CH3CH(CH3)OH adsorbed on Ru(0001) precovered with 1.9 (Cp) per nm² (1.59 nm² cell) was studied in r²SCAN+rVV10//rev-vdW-DF2 (remark: the same calculation in rev-vdW-DF2 missed its lab check on clean surfaces; the clean surface's cell may differ in width), where its change in adsorption energy from the clean surface (positive if weaker) equals 0.24 eV.

Mo(CH2CHCH2)4 on O-precovered Mo(110) (9.1 O/nm²) (1.75 nm² cell) was studied in RPBE//rev-vdW-DF2 (remark: the same calculation in rev-vdW-DF2 missed its lab check on clean surfaces; it binds differently on the clean surface), where its change in adsorption energy from the clean surface (positive if weaker) equals 0.75 eV.

N2H4 on Rh(111) in the presence of preadsorbed Cp (1.3 × 10¹⁴ cm⁻²) (1.57 nm² cell) was studied in rev-vdW-DF2 (remark: this method missed its lab check on clean surfaces; the clean surface's cell may differ in width), where its change in adsorption energy from the clean surface (positive if weaker) equals 0.27 eV.

Within RPBE//rev-vdW-DF2, SiH3N(CH3)2 adsorbed on Co/Si-terminated CoSi(100) precovered with 0.6 iPr-dad per nm² (1.56 nm² cell, iPr-dad: 1,4-diisopropyl-1,4-diazabutadiene) (remark: the same calculation in rev-vdW-DF2 missed its lab check on clean surfaces; it may split as it lands; an adsorbed state may be short-lived; the clean surface's cell may differ in width) is found to have a change in adsorption energy from the clean surface (positive if weaker) of 0.35 eV.